First-principles data

Formula, Symmetry, Case, Method, Remark, Result, experiment
zinc monoxide, -, +1.5% uniaxial strain along [0001], PBEsol on HSE06 bands + SOC, -, "orientation-averaged electron mobility at 300 K 312.8 cm² V⁻¹ s⁻¹; μn (∥ stress, 300 K) 284.3 cm² V⁻¹ s⁻¹; electron mobility μe at 300 K averaged over directions normal to the stress axis 327.1 cm² V⁻¹ s⁻¹", "unstrained ZnO (zincite, P63mc): electron mobility 200 cm²/(V s) (lattice mobility)"
Sr2ZnN2, I4/mmm, -, PBEsol on HSE06 bands + SOC, -, "orientation-averaged electron mobility at 300 K 85.24 cm² V⁻¹ s⁻¹; μn (⊥ c, T = 300 K) 56.24 cm² V⁻¹ s⁻¹; 300 K electron mobility along the crystallographic c-axis 143.2 cm² V⁻¹ s⁻¹", -
B3 beryllium monosulfide, -, -0.5% uniaxial strain along [110], PBEsol on HSE06 bands + SOC, -, "orientation-averaged electron mobility at 300 K 582.1 cm² V⁻¹ s⁻¹; μn (∥ stress, 300 K) 525.6 cm² V⁻¹ s⁻¹; electron mobility μe at 300 K averaged over directions normal to the stress axis 610.4 cm² V⁻¹ s⁻¹; orientation-averaged mobility of holes at 300 K 172.2 cm² V⁻¹ s⁻¹; 300 K mobility of holes in the loading direction 255.3 cm² V⁻¹ s⁻¹; μp (⊥ stress, avg., 300 K) 130.7 cm² V⁻¹ s⁻¹", -
BN, F-43m, -, PBEsol on HSE06 bands + SOC, -, "orientation-averaged electron mobility at 300 K 1146 cm² V⁻¹ s⁻¹; μn (∥ stress, 300 K) 1146 cm² V⁻¹ s⁻¹; electron mobility μe at 300 K averaged over directions normal to the stress axis 1146 cm² V⁻¹ s⁻¹; orientation-averaged mobility of holes at 300 K 345.6 cm² V⁻¹ s⁻¹; 300 K mobility of holes in the loading direction 345.6 cm² V⁻¹ s⁻¹; μp (⊥ stress, avg., 300 K) 345.6 cm² V⁻¹ s⁻¹", "electron mobility 200 cm²/(V s) (cubic, 300 K), hole mobility 500 cm²/(V s) (cubic, 300 K, p-type, acceptor concentration 5e18 cm-3)"
CuPt-ordered GaAlAs2, R3m, -, PBEsol on HSE06 bands + SOC, -, "orientation-averaged electron mobility at 300 K 3820 cm² V⁻¹ s⁻¹; μn (⊥ c, T = 300 K) 4249 cm² V⁻¹ s⁻¹; 300 K electron mobility along the crystallographic c-axis 2962 cm² V⁻¹ s⁻¹; orientation-averaged mobility of holes at 300 K 240.4 cm² V⁻¹ s⁻¹; hole mobility in the ab plane at 300 K 247.2 cm² V⁻¹ s⁻¹; hole mobility parallel to c at T = 300 K 226.9 cm² V⁻¹ s⁻¹", -
sodium indium selenide (NaInSe2), R-3m, at 1 GPa, PBEsol on HSE06 bands + SOC, -, "orientation-averaged electron mobility at 300 K 86.09 cm² V⁻¹ s⁻¹; μn (⊥ c, T = 300 K) 93.99 cm² V⁻¹ s⁻¹; 300 K electron mobility along the crystallographic c-axis 70.30 cm² V⁻¹ s⁻¹; orientation-averaged mobility of holes at 300 K 12.02 cm² V⁻¹ s⁻¹; hole mobility in the ab plane at 300 K 16.63 cm² V⁻¹ s⁻¹; hole mobility parallel to c at T = 300 K 2.805 cm² V⁻¹ s⁻¹", -
AlBNP, R3m, -, PBEsol on HSE06 bands + SOC, -, "orientation-averaged electron mobility at 300 K 507.7 cm² V⁻¹ s⁻¹; μn (⊥ c, T = 300 K) 462.8 cm² V⁻¹ s⁻¹; 300 K electron mobility along the crystallographic c-axis 597.4 cm² V⁻¹ s⁻¹; orientation-averaged mobility of holes at 300 K 163.0 cm² V⁻¹ s⁻¹; hole mobility in the ab plane at 300 K 237.5 cm² V⁻¹ s⁻¹", -
GeSiC2, R3m, -, PBEsol on HSE06 bands + SOC, doubtful, "orientation-averaged electron mobility at 300 K 817.0 cm² V⁻¹ s⁻¹; μn (⊥ c, T = 300 K) 720.3 cm² V⁻¹ s⁻¹; 300 K electron mobility along the crystallographic c-axis 1010 cm² V⁻¹ s⁻¹; average in-plane electron mobility at 300 K (strain plane) 865.3 cm² V⁻¹ s⁻¹; μe at 300 K (⊥ strained plane) 720.3 cm² V⁻¹ s⁻¹; orientation-averaged mobility of holes at 300 K 313.9 cm² V⁻¹ s⁻¹", -
wurtzite zinc monosulfide, P6_3mc, +0.75% biaxial strain in the (0001) plane, PBEsol on HSE06 bands + SOC, -, orientation-averaged electron mobility at 300 K 445.9 cm² V⁻¹ s⁻¹; average in-plane electron mobility at 300 K (strain plane) 442.8 cm² V⁻¹ s⁻¹; μe at 300 K (⊥ strained plane) 452.0 cm² V⁻¹ s⁻¹; orientation-averaged mobility of holes at 300 K 37.67 cm² V⁻¹ s⁻¹; ⟨μh⟩ in the strained plane (300 K) 39.91 cm² V⁻¹ s⁻¹; hole drift mobility perpendicular to the plane of strain (T = 300 K) 33.17 cm² V⁻¹ s⁻¹, "unstrained ZnS (phase not stated): electron mobility 180 cm²/(V s) (300 K, high-purity); unstrained ZnS (β, zincblende, F-43m): hole mobility 10 cm²/(V s)"
aluminum indium nitride (AlIn3N4), P-43m, -, PBEsol on HSE06 bands + SOC, -, orientation-averaged electron mobility at 300 K 1641 cm² V⁻¹ s⁻¹; orientation-averaged mobility of holes at 300 K 19.36 cm² V⁻¹ s⁻¹, "In0.75Al0.25N (alloy, P63mc): electron mobility 2 cm²/(V s) (film, 8e+19 carriers per cm³)"
scandium gallium nitride (ScGaN2), P3m1, +1% biaxial strain in the (0001) plane, PBEsol on HSE06 bands + SOC, -, orientation-averaged electron mobility at 300 K 622.7 cm² V⁻¹ s⁻¹; average in-plane electron mobility at 300 K (strain plane) 778.4 cm² V⁻¹ s⁻¹; μe at 300 K (⊥ strained plane) 311.4 cm² V⁻¹ s⁻¹, -
zinc telluride, -, +1% uniaxial strain along [111], PBEsol on HSE06 bands + SOC, -, "orientation-averaged electron mobility at 300 K 1416 cm² V⁻¹ s⁻¹; μn (∥ stress, 300 K) 1442 cm² V⁻¹ s⁻¹; electron mobility μe at 300 K averaged over directions normal to the stress axis 1402 cm² V⁻¹ s⁻¹; orientation-averaged mobility of holes at 300 K 196.2 cm² V⁻¹ s⁻¹; 300 K mobility of holes in the loading direction 113.8 cm² V⁻¹ s⁻¹; μp (⊥ stress, avg., 300 K) 237.4 cm² V⁻¹ s⁻¹", "unstrained ZnTe (zinc blende, F-43m): hole mobility 100 cm²/(V s) (approximate); unstrained ZnTe (zincblende, F-43m): electron mobility 340 cm²/(V s) (300 K)"
rutile tin(IV) oxide, P4_2/mnm, -1.6% biaxial strain in the (001) plane, PBEsol on HSE06 bands + SOC, -, orientation-averaged electron mobility at 300 K 323.8 cm² V⁻¹ s⁻¹; average in-plane electron mobility at 300 K (strain plane) 277.0 cm² V⁻¹ s⁻¹; μe at 300 K (⊥ strained plane) 417.2 cm² V⁻¹ s⁻¹, "SnO2 (rutile, P42/mnm): electron mobility 240 cm²/(V s) (highest reported, undoped)"
scandium indium nitride (ScInN2), R3m, +1.6% biaxial strain in the (0001) plane, PBEsol on HSE06 bands + SOC, -, orientation-averaged electron mobility at 300 K 850.8 cm² V⁻¹ s⁻¹; average in-plane electron mobility at 300 K (strain plane) 955.7 cm² V⁻¹ s⁻¹; μe at 300 K (⊥ strained plane) 641.1 cm² V⁻¹ s⁻¹; orientation-averaged mobility of holes at 300 K 23.54 cm² V⁻¹ s⁻¹; ⟨μh⟩ in the strained plane (300 K) 32.95 cm² V⁻¹ s⁻¹; hole drift mobility perpendicular to the plane of strain (T = 300 K) 4.722 cm² V⁻¹ s⁻¹, -
rock-salt SrTe, Fm-3m, -, PBEsol on HSE06 bands + SOC, -, orientation-averaged electron mobility at 300 K 70.41 cm² V⁻¹ s⁻¹; orientation-averaged mobility of holes at 300 K 52.51 cm² V⁻¹ s⁻¹, -
T2-MgAl2C2, -, -, PBEsol on HSE06 bands + SOC, -, "orientation-averaged electron mobility at 300 K 226.3 cm² V⁻¹ s⁻¹; μn (⊥ c, T = 300 K) 232.9 cm² V⁻¹ s⁻¹; 300 K electron mobility along the crystallographic c-axis 212.9 cm² V⁻¹ s⁻¹; orientation-averaged mobility of holes at 300 K 55.17 cm² V⁻¹ s⁻¹; hole mobility in the ab plane at 300 K 21.25 cm² V⁻¹ s⁻¹; hole mobility parallel to c at T = 300 K 123.0 cm² V⁻¹ s⁻¹", -
BeZnSeTe, R3m, -, PBEsol on HSE06 bands + SOC, -, "orientation-averaged electron mobility at 300 K 828.5 cm² V⁻¹ s⁻¹; μn (⊥ c, T = 300 K) 826.9 cm² V⁻¹ s⁻¹; 300 K electron mobility along the crystallographic c-axis 831.7 cm² V⁻¹ s⁻¹; μn (∥ stress, 300 K) 831.7 cm² V⁻¹ s⁻¹; electron mobility μe at 300 K averaged over directions normal to the stress axis 826.9 cm² V⁻¹ s⁻¹; orientation-averaged mobility of holes at 300 K 241.7 cm² V⁻¹ s⁻¹", -
B3N2As, I-4m2, +1.6% biaxial strain in the (001) plane, PBEsol on HSE06 bands + SOC, -, orientation-averaged electron mobility at 300 K 453.1 cm² V⁻¹ s⁻¹; average in-plane electron mobility at 300 K (strain plane) 628.0 cm² V⁻¹ s⁻¹; μe at 300 K (⊥ strained plane) 103.4 cm² V⁻¹ s⁻¹; orientation-averaged mobility of holes at 300 K 113.3 cm² V⁻¹ s⁻¹; ⟨μh⟩ in the strained plane (300 K) 149.0 cm² V⁻¹ s⁻¹; hole drift mobility perpendicular to the plane of strain (T = 300 K) 41.98 cm² V⁻¹ s⁻¹, -
GaBP2, P3m1, +3% biaxial strain in the (0001) plane, PBEsol on HSE06 bands + SOC, -, orientation-averaged electron mobility at 300 K 117.8 cm² V⁻¹ s⁻¹; average in-plane electron mobility at 300 K (strain plane) 144.6 cm² V⁻¹ s⁻¹; μe at 300 K (⊥ strained plane) 64.31 cm² V⁻¹ s⁻¹; orientation-averaged mobility of holes at 300 K 456.2 cm² V⁻¹ s⁻¹; ⟨μh⟩ in the strained plane (300 K) 510.2 cm² V⁻¹ s⁻¹; hole drift mobility perpendicular to the plane of strain (T = 300 K) 348.1 cm² V⁻¹ s⁻¹, -